According to r2SCAN+rVV10, H2 adsorbed on a full inhibitor layer of HCOOH (bound by HCOOH + OH* → CHO2* + H2O; 4.1 per nm²) on amorphous SiO2 with 4.1×10¹⁴ OH/cm² (1.45 nm² cell) (remark: one patch of a glass that a learned potential made; the slab has a lower form) has a shortest distance from the molecule's H to the surface's O of 2.79 Å and a net Bader charge of the adsorbed molecule of 0.01 e.